We ran r²SCAN on tetragonal NiPd$_{3}$ (space group P4/nmm, No. 129) and found that its mean atomic volume is 14 Å^3/atom. When rhombohedral Ge$_{3}$Ir$_{2}$Te$_{3}$ (space group R$\bar{3}$, No. 148) is calculated with r2SCAN+rVV10, the calculated smallest direct gap is 0.53 eV. When TbCoGe2 (space group Cmcm) is calculated with r²SCAN, the E$_{form}$ is -0.6 eV/atom. When Mg on Al's site in MgAl2O4 spinel (space group Fd-3m) is calculated with r2SCAN, against HSE06's band edges, the acceptor level above the VBM is 1.67 eV and the depth ΔE of the deepest defect level from the closer of E$_{c}$ and E$_{v}$ is 1.67 eV. We ran G₀W₀@r2SCAN on orthorhombic GaAl$_{3}$Ge$_{4}$As$_{4}$O$_{24}$ (space group Cmm2, No. 35) and found that its calculated E$_{g}$ (G0W0) is 4.62 eV. When Ag2VO4 (space group R-3m) is calculated with r²SCAN, the theoretical density is 6.11 g/cm3 and the E$_{coh}$ per atom is 4.43 eV/atom. We ran r²SCAN on orthorhombic Hf$_{3}$SnO$_{7}$ (space group Pca2$_{1}$, No. 29) and found that its theoretical density is 9.39 g/cm3, its energy above the lowest-energy combination of other phases is 36 meV atom⁻¹ and its E$_{coh}$ per atom is 7.17 eV/atom. We ran r²SCAN on MgTa2N (space group P63/mmc) and found that its E$_{form}$ is -0.5 eV/atom. We ran r²SCAN on rhombohedral Mg$_{2}$Pt$_{13}$Ag$_{5}$ (space group R$\bar{3}$m, No. 166) and found that its E$_{form}$ is -0.3 eV/atom. We ran r²SCAN on LiTi6Nb12C15S6 (space group P-31m) and found that its net magnetization is 0.0 μ_B/atom. We ran HSE on rhombohedral TlGaF$_{6}$ (space group R$\bar{3}$, No. 148) and found that its calculated smallest direct gap is 5.09 eV. When orthorhombic Cs$_{3}$BiS$_{4}$ (space group Pnma, No. 62) is calculated with r2SCAN+rVV10, the net magnetization is 0.0 μ_B/atom.